First-principles data

Within r²SCAN, rhombohedral SnPb4S5 (R-3m) (at the lattice parameters of Pb4SnSe5) is found to have a calculated smallest direct gap of 0.767 eV.